Calculated properties

At the PBEsol on HSE06 geometries level, a Sc dopant on a Hf site complexed with a W dopant on a Hf site in monoclinic hafnium dioxide [P2_1/c, monoclinic] (charge 0, spin 1/2, about C1 symmetry, nucleus: Hf with 7 O at 2.04 to 2.23 Å, 3.42 Å from the atom with the most spin) (remark: hardly checked against measurements for such a metal; the isotropic part lacks core polarization) shows an isotropic ¹⁷⁷Hf hyperfine coupling a of 28.4 MHz and an axial ¹⁷⁷Hf hyperfine coupling b (A∥ = a + 2b) of 1.03 MHz.
At the PBEsol on HSE06 geometries level, Ti on Hf's site next to Y on Zr's site in HfZrO4 [Pc] (polar orthorhombic phase, Hf and Zr in alternate (001) planes, charge 0, spin 1/2, about C1 symmetry, nucleus: Hf with 7 O at 2.09 to 2.25 Å, 2.11 Å from the atom with the most spin) (remark: hardly checked against measurements for such a metal; a lower, rearranged state exists; the isotropic part lacks core polarization) shows an isotropic ¹⁷⁷Hf hyperfine coupling a of -12.4 MHz and an axial ¹⁷⁷Hf hyperfine coupling b (A∥ = a + 2b) of -0.22 MHz.
According to r2SCAN on HSE06 geometries, a La dopant on a Hf site complexed with the O vacancy in zircon-type hafnium orthosilicate (charge 0, spin 1/2, about Cs symmetry, nucleus: Hf with 8 O at 2.09 to 2.27 Å, 3.62 Å from the atom with the most spin) (remark: this charge is never the stable one; the isotropic part lacks core polarization) has an isotropic ¹⁷⁷Hf hyperfine coupling a of 25.4 MHz and an axial ¹⁷⁷Hf hyperfine coupling b (A∥ = a + 2b) of 2.07 MHz.
According to HSE, a Hf dopant on an Al site complexed with a Si dopant on an Al site in alpha-aluminium oxide (charge +1, spin 1/2, about C3 symmetry, nucleus: Hf with 6 O at 2.04 to 2.07 Å, part of the defect, 2.7 Å from the atom with the most spin) (remark: this charge is never the stable one; the isotropic part lacks core polarization) has an isotropic ¹⁷⁷Hf hyperfine coupling a of 0.30 MHz and an axial ¹⁷⁷Hf hyperfine coupling b (A∥ = a + 2b) of 4.17 MHz.